Calculations on Co3Ge2Mn (P-3m1) with DFT-r2SCAN yield an incompressibility of 193 GPa. Calculations on V8Ga (I4/mmm) with DFT-r2SCAN yield an incompressibility of 153 GPa. Calculations on CsLiSO3·2H2O (Cm) with DFT-r2SCAN yield an incompressibility of 27 GPa. Calculations on AuLa (Pm-3m) with DFT-r2SCAN yield an incompressibility of 72 GPa. With r2SCAN+U, we obtain for Magnéli phase O9V5 (P-1) an incompressibility of 194 GPa. With DFT-r2SCAN, we obtain for CrS6Ta2 (C2/m) an incompressibility of 29 GPa. With r2SCAN+U, we obtain for iron(II) oxide (I4/mmm) an incompressibility of 160 GPa. Experimentally, FeO (wüstite, Fm-3m) has a bulk modulus of 153 GPa (298 K, isothermal, K' fixed at 4). With r2SCAN+U, we obtain for CaFe3O12Ti4 (Im-3) an incompressibility of 217 GPa. Calculations on Al3FeMn2 (P4/mmm) with DFT-PBEsol yield an incompressibility of 159 GPa. Calculations on Zr2GaN (P63/mmc) with DFT-r2SCAN yield an incompressibility of 156 GPa. With r2SCAN+rVV10, we obtain for Ag2MgSiTe4 (I-42m) an incompressibility of 46 GPa. Calculations on AcIr (Cmcm) with DFT-r2SCAN yield an incompressibility of 79 GPa. Calculations on Ge2O6Sn (C2/c) with DFT-r2SCAN yield an incompressibility of 78 GPa. With DFT-r2SCAN, we obtain for sodium iodate (Pnma) an incompressibility of 34 GPa. Calculations on Al2GeZr (I4/mmm) with OFR2 yield an incompressibility of 113 GPa. With DFT-r2SCAN, we obtain for Ca5Ir19P12 (P-62m) an incompressibility of 218 GPa.